DFT results

According to r²SCAN, tetragonal AlGa2MgSr (space group #119) has a phonon resistivity ρph perpendicular to c at T = 300 K of 11.58 micro-ohm cm, a ρc (phonon-limited, 300 K) of 25.69 micro-ohm cm, a λ of 0.248 and an electron mean free path (EMFP) at 300 K of 16.45 nm.
According to r2SCAN+rVV10, cubic Pt6Y2B (space group #225) has an electronic DOS in a window of about ±0.2 eV centered on the Fermi energy of 0.622 states/eV per atom.